With r2SCAN + SOC, we obtain for Ca4 S1 Sb2 (I-42d) a valence spin splitting of 0.00 meV and a conduction spin splitting of 0.00 meV.
With r2SCAN+U, we obtain for Fe1 Mo1 O6 Sb1 (P4<sub>2</sub>nm) an elastic constant (C11) of 268 GPa, an elastic constant (C12) of 165 GPa, an elastic constant (C13) of 152 GPa, an elastic constant (C33) of 368 GPa, an elastic constant (C44) of 92.6 GPa and an elastic constant (C66) of 182 GPa.
Calculations on Pd2 Ti2 Zn3 (C2/m) with DFT (r2SCAN) yield a resistivity times mean free path along worst axis of 29.3 ×10⁻¹⁶ Ω m².
With r2SCAN+rVV10, we obtain for Y5CuTe4 (I4/m) a unscreened plasma energy of free electrons of 1.81 eV, a least unscreened plasma energy over polarisations of 1.58 eV, a lowest plasmon of 15.61 eV, a sunlight absorbed by an opaque piece of 59 %, a daylight through a 10 nm film of 55 % and a width of hyperbolic range of 0.00 eV.
Calculations on Ca2MnPt3Ge4 (P-4m2) with DFT (r2SCAN) yield a site moments (Mn) of 3.72 μB.
Calculations on Al4 C3 N1 V8 (P-3m1) with DFT (r2SCAN) yield an elastic constant (C11) of 351 GPa, an elastic constant (C12) of 82.4 GPa, an elastic constant (C13) of 118 GPa, an elastic constant (C33) of 350 GPa, an elastic constant (C44) of 159 GPa and an elastic constant (C14) of 1.5 GPa.
With r2SCAN+U, we obtain for Ca1 La1 O4 Ti1 (Aem2) a largest spin moment within a sphere of 0.63 μB.
With DFT (r2SCAN), we obtain for Ag1 As1 Ca1 (Pnma) an electrons per atom (filled shells, Ag 4d) of 9.9, a band centre from the valence band top (filled shells, Ag 4d) of -5.19 eV, an electrons per atom (filled shells, As 4s) of 1.8, a band centre from the valence band top (filled shells, As 4s) of -11.21 eV, an electrons per atom (filled shells, As 4p) of 4.7 and a band centre from the valence band top (filled shells, As 4p) of -2.84 eV.